Calculated properties

With r²SCAN+rVV10 on rev-vdW-DF2 geometries, we obtain for an ordered monolayer of the phosphonic acid C12H11O3P (R-PO(OH)2 → RPO3H* + ½ H2, R = biphenyl-4-yl) on Mo(110) (clean surface) (areal density 4.09 nm⁻², 2-molecule supercell) (remark: not checked against measurements) a monolayer formation energy per molecule from the uncoated substrate and the vapor (negative values favorable) of -3.60 eV and a bare-surface work function Φ_0 of 4.77 eV.
Calculations on an ordered monolayer of the aminosilane C22H49NSi (O-H* + R-SiMe2(NMe2) → O-SiMe2R* + HNMe2, R = octadecyl) on α-Al2O3(0001) hydroxylated to 15.3 bridge-bonded OH per nm² (areal density 2.04 nm⁻², 2-molecule supercell) with optB88-vdW on rev-vdW-DF2 geometries (remark: not checked against measurements) yield a monolayer formation energy per molecule from the uncoated substrate and the vapor (negative values favorable) of -2.22 eV.
Calculations on an ordered monolayer of the silanetriol C4H12O3Si (O-H* + R-Si(OH)3 → O-Si(OH)2R* + H2O, R = butyl) on hydroxylated α-quartz SiO2(0001) (9.7 geminal silanols/nm²) (areal density 3.25 nm⁻², 2-molecule supercell) with rev-vdW-DF2 (remark: not checked against measurements; the silanes aren't cross-linked; includes a rearrangement of the surface) yield a monolayer formation energy per molecule from the uncoated substrate and the vapor (negative values favorable) of -0.68 eV and a reaction energy per unit area relative to the uncoated surface and gas-phase molecules (negative = favorable) of -2.2 eV/nm².
Calculations on an ordered monolayer of the thiol C11H24S (R-SH → RS* + ½ H2, R = undecyl) on bare Co(0001) (3.81 molecules per nm², 1 per cell) with optB88-vdW on rev-vdW-DF2 geometries (remark: not checked against measurements) yield a monolayer formation energy per molecule from the uncoated substrate and the vapor (negative values favorable) of -2.84 eV.
With optB88-vdW on rev-vdW-DF2 geometries, we obtain for an ordered monolayer of the carboxylic acid C11H5F17O2 (R-COOH → RCOO* + H*, R = 1H,1H,2H,2H-perfluorodecyl, H* on a surface anion) on bare (-111) surface of the monoclinic polymorph of HfO2 (areal density 3.44 nm⁻², 3-molecule supercell) (remark: not checked against measurements) a monolayer formation energy per molecule from the uncoated substrate and the vapor (negative values favorable) of -3.54 eV.
Calculations on an ordered monolayer of the alkyne C20H38 (R-C≡CH → RCC* + ½ H2, R = octadecyl) on Cu(100) (clean surface) (areal density 4.51 nm⁻², 2-molecule supercell) with rev-vdW-DF2 (remark: not checked against measurements) yield a monolayer formation energy per molecule from the uncoated substrate and the vapor (negative values favorable) of -2.48 eV, a reaction energy per unit area relative to the uncoated surface and gas-phase molecules (negative = favorable) of -11.2 eV/nm² and a bare-surface work function Φ_0 of 4.81 eV.
With r²SCAN+rVV10 on rev-vdW-DF2 geometries, we obtain for an ordered monolayer of the thiol C8H18S (R-SH → RS* + H*, R = octyl, H* on a surface anion) on uncoated Cu2O(111) substrate (areal density 3.23 nm⁻², 1-molecule supercell) (remark: not checked against measurements; a non-stoichiometric surface may be more stable; includes a rearrangement of the surface) a monolayer formation energy per molecule from the uncoated substrate and the vapor (negative values favorable) of -2.46 eV.
With optB88-vdW on rev-vdW-DF2 geometries, we obtain for an ordered monolayer of the carboxylic acid C9H18O2 (R-COOH → RCOO* + ½ H2, R = octyl) on bare W(110) (4.72 molecules per nm², 1 per cell) (remark: not checked against measurements) a monolayer formation energy per molecule from the uncoated substrate and the vapor (negative values favorable) of -3.13 eV.